Simulation summary

platinum dialuminide [Fm-3m], interstitial H diffusion, ignoring quantum-mechanical tunneling
functional: RPBE + harmonic transition-state theory on rescaled r2SCAN geometries and vibrations
remark: not checked against measurements; the saddle has a very soft mode, so its vibrations are rough
log10 of the diffusion coefficient in m²/s at 100 °C: -9.4
log10 of the diffusion coefficient in m²/s at 400 °C: -8.1
log10 of the diffusion coefficient in m²/s at 800 °C: -7.4
diffusion activation energy Q (from the slope of the Arrhenius plot at 400 °C): 0.23 eV
common logarithm of the diffusion frequency factor D₀ in m²/s at 400 °C: -6.4

MoP [P-6m2], H migration by the interstitial mechanism, no tunneling, in the fastest direction, along [001]
functional: r2SCAN + harmonic transition-state theory
remark: not checked against measurements
log10 of the diffusion coefficient in m²/s at 100 °C: -24.5
log10 of the diffusion coefficient in m²/s at 400 °C: -16.2
log10 of the diffusion coefficient in m²/s at 800 °C: -12.3
diffusion activation energy Q (from the slope of the Arrhenius plot at 400 °C): 1.40 eV
common logarithm of the diffusion frequency factor D₀ in m²/s at 400 °C: -5.7

tungsten [Im-3m], interstitial O diffusion
functional: PBEsol + harmonic transition-state theory on rescaled r2SCAN geometries and vibrations
remark: the same calculation in r2SCAN missed its lab check on diffusivities
log10 of the diffusion coefficient in m²/s at 100 °C: -8.9
log10 of the diffusion coefficient in m²/s at 400 °C: -8.0
log10 of the diffusion coefficient in m²/s at 800 °C: -7.6
diffusion activation energy Q (from the slope of the Arrhenius plot at 400 °C): 0.15 eV
common logarithm of the diffusion frequency factor D₀ in m²/s at 400 °C: -6.9

nickel monosilicide [Pnma], interstitial S diffusion, at rest S takes a site of Ni and pushes that atom out, in the slowest direction, along [100]
functional: RPBE + harmonic transition-state theory on rescaled r2SCAN geometries and vibrations
remark: not checked against measurements; the small cell strains the saddle, raising its energy; the barrier within one plane is at rougher settings; one saddle of the network is mostly a move of host atoms, with an assumed prefactor; an unconverged hop may be higher; a lower path may have been missed; most of the impurity would be trapped at vacancies, so a measured diffusivity would be lower
log10 of the diffusion coefficient in m²/s at 100 °C: -24.9
log10 of the diffusion coefficient in m²/s at 400 °C: -16.8
log10 of the diffusion coefficient in m²/s at 800 °C: -13.1
diffusion activation energy Q (from the slope of the Arrhenius plot at 400 °C): 1.33 eV
common logarithm of the diffusion frequency factor D₀ in m²/s at 400 °C: -6.8

dimolybdenum carbide [Pbcn], interstitial H diffusion, without tunneling correction, fastest diffusion direction [001]
functional: r2SCAN+rVV10 + harmonic transition-state theory on rescaled r2SCAN geometries and vibrations
remark: not checked against measurements
log10 of the diffusion coefficient in m²/s at 100 °C: -14.8
log10 of the diffusion coefficient in m²/s at 400 °C: -11.0
log10 of the diffusion coefficient in m²/s at 800 °C: -9.3
diffusion activation energy Q (from the slope of the Arrhenius plot at 400 °C): 0.62 eV
common logarithm of the diffusion frequency factor D₀ in m²/s at 400 °C: -6.3

ScAl [Pm-3m], interstitial H diffusion, ignoring quantum-mechanical tunneling
functional: PBEsol + harmonic transition-state theory on rescaled r2SCAN geometries and vibrations
remark: not checked against measurements
log10 of the diffusion coefficient in m²/s at 100 °C: -10.4
log10 of the diffusion coefficient in m²/s at 400 °C: -8.4
log10 of the diffusion coefficient in m²/s at 800 °C: -7.6
diffusion activation energy Q (from the slope of the Arrhenius plot at 400 °C): 0.32 eV
common logarithm of the diffusion frequency factor D₀ in m²/s at 400 °C: -6.1

tantalum [Im-3m], interstitial O diffusion
functional: PBEsol + harmonic transition-state theory on rescaled r2SCAN geometries and vibrations
remark: the same calculation in r2SCAN missed its lab check on diffusivities
log10 of the diffusion coefficient in m²/s at 100 °C: -20.3
log10 of the diffusion coefficient in m²/s at 400 °C: -14.3
log10 of the diffusion coefficient in m²/s at 800 °C: -11.5
diffusion activation energy Q (from the slope of the Arrhenius plot at 400 °C): 1.00 eV
common logarithm of the diffusion frequency factor D₀ in m²/s at 400 °C: -6.8

Ru [P63/mmc], F migration by the interstitial mechanism, in the fastest direction, along [001]
functional: RPBE + harmonic transition-state theory on rescaled r2SCAN geometries and vibrations
remark: not checked against measurements; most of the impurity would be trapped at vacancies, so a measured diffusivity would be lower; reaching this path from the most stable site may cost more
log10 of the diffusion coefficient in m²/s at 100 °C: -12.9
log10 of the diffusion coefficient in m²/s at 400 °C: -10.1
log10 of the diffusion coefficient in m²/s at 800 °C: -8.8
diffusion activation energy Q (from the slope of the Arrhenius plot at 400 °C): 0.46 eV
common logarithm of the diffusion frequency factor D₀ in m²/s at 400 °C: -6.7

rhodium metal [Fm-3m], interstitial He diffusion
functional: PBEsol + harmonic transition-state theory on rescaled r2SCAN geometries and vibrations
remark: not checked against measurements; rough, as the barrier is comparable to kT; most of the impurity would be trapped at vacancies, so a measured diffusivity would be lower
log10 of the diffusion coefficient in m²/s at 100 °C: -10.1
log10 of the diffusion coefficient in m²/s at 400 °C: -8.9
log10 of the diffusion coefficient in m²/s at 800 °C: -8.4
diffusion activation energy Q (from the slope of the Arrhenius plot at 400 °C): 0.20 eV
common logarithm of the diffusion frequency factor D₀ in m²/s at 400 °C: -7.4

palladium [Fm-3m], interstitial C diffusion
functional: RPBE + harmonic transition-state theory on rescaled r2SCAN geometries and vibrations
remark: the same calculation in r2SCAN missed its lab check on diffusivities; run without spin, though r2SCAN would give the crystal moments
log10 of the diffusion coefficient in m²/s at 100 °C: -22.0
log10 of the diffusion coefficient in m²/s at 400 °C: -14.9
log10 of the diffusion coefficient in m²/s at 800 °C: -11.7
diffusion activation energy Q (from the slope of the Arrhenius plot at 400 °C): 1.16 eV
common logarithm of the diffusion frequency factor D₀ in m²/s at 400 °C: -6.2

copper dialuminide [I4/mcm], interstitial P diffusion, direction of minimum diffusivity, lying in the (001) plane
functional: RPBE + harmonic transition-state theory on rescaled r2SCAN geometries and vibrations
remark: not checked against measurements; most of the impurity would be trapped at vacancies, so a measured diffusivity would be lower
log10 of the diffusion coefficient in m²/s at 100 °C: -22.8
log10 of the diffusion coefficient in m²/s at 400 °C: -15.2
log10 of the diffusion coefficient in m²/s at 800 °C: -11.8
diffusion activation energy Q (from the slope of the Arrhenius plot at 400 °C): 1.25 eV
common logarithm of the diffusion frequency factor D₀ in m²/s at 400 °C: -5.9

nickel monoaluminide [Pm-3m], interstitial H diffusion, ignoring quantum-mechanical tunneling
functional: RPBE + harmonic transition-state theory on rescaled r2SCAN geometries and vibrations
remark: not checked against measurements
log10 of the diffusion coefficient in m²/s at 100 °C: -13.1
log10 of the diffusion coefficient in m²/s at 400 °C: -10.0
log10 of the diffusion coefficient in m²/s at 800 °C: -8.6
diffusion activation energy Q (from the slope of the Arrhenius plot at 400 °C): 0.51 eV
common logarithm of the diffusion frequency factor D₀ in m²/s at 400 °C: -6.2

silver [Fm-3m], interstitial O diffusion
functional: r2SCAN + harmonic transition-state theory
remark: this method missed its lab check on diffusivities
log10 of the diffusion coefficient in m²/s at 100 °C: -13.3
log10 of the diffusion coefficient in m²/s at 400 °C: -10.2
log10 of the diffusion coefficient in m²/s at 800 °C: -8.7
diffusion activation energy Q (from the slope of the Arrhenius plot at 400 °C): 0.51 eV
common logarithm of the diffusion frequency factor D₀ in m²/s at 400 °C: -6.3

tantalum carbide [Fm-3m], interstitial N diffusion
functional: PBEsol + harmonic transition-state theory on rescaled r2SCAN geometries and vibrations
remark: not checked against measurements; most of the impurity would be trapped at vacancies, so a measured diffusivity would be lower
log10 of the diffusion coefficient in m²/s at 100 °C: -19.5
log10 of the diffusion coefficient in m²/s at 400 °C: -13.8
log10 of the diffusion coefficient in m²/s at 800 °C: -11.1
diffusion activation energy Q (from the slope of the Arrhenius plot at 400 °C): 0.96 eV
common logarithm of the diffusion frequency factor D₀ in m²/s at 400 °C: -6.6

purple plague [Fm-3m], interstitial Cl diffusion
functional: r2SCAN+rVV10 + harmonic transition-state theory on rescaled r2SCAN geometries and vibrations
remark: not checked against measurements; the barrier differs much at the rougher settings that chose the path; most of the impurity would be trapped at vacancies, so a measured diffusivity would be lower; reaching this path from the most stable site may cost more
log10 of the diffusion coefficient in m²/s at 100 °C: -11.8
log10 of the diffusion coefficient in m²/s at 400 °C: -10.0
log10 of the diffusion coefficient in m²/s at 800 °C: -9.1
diffusion activation energy Q (from the slope of the Arrhenius plot at 400 °C): 0.31 eV
common logarithm of the diffusion frequency factor D₀ in m²/s at 400 °C: -7.6

titanium [P6₃/mmc], interstitial N diffusion, direction of minimum diffusivity, lying in the (001) plane
functional: RPBE + harmonic transition-state theory on rescaled r2SCAN geometries and vibrations
remark: the same calculation in r2SCAN missed its lab check on diffusivities
log10 of the diffusion coefficient in m²/s at 100 °C: -37.1
log10 of the diffusion coefficient in m²/s at 400 °C: -23.2
log10 of the diffusion coefficient in m²/s at 800 °C: -16.7
diffusion activation energy Q (from the slope of the Arrhenius plot at 400 °C): 2.32 eV
common logarithm of the diffusion frequency factor D₀ in m²/s at 400 °C: -5.9